{"formula": "(110) Ge5AsTe4 surface", "sg": "#139", "case": "Ge5AsTe4-terminated, with Ge5AsTe4 beneath", "xc": "r2SCAN+rVV10", "surface energy per unit area [J/m2]": 0.38}
{"formula": "Nb2RuB2", "sg": "P4/mnc", "case": "(101) surface, ending in B over Nb", "xc": "DFT (r2SCAN)", "surface energy per unit area [J/m2]": 2.72}